Simulation summary

According to the DFT code (rVV10), AlPO4 with the CAN topology at 480 K and 6 bar (N2 containing 10% SF6, depressurized to 0.02 bar) has a share released of 49.3 %.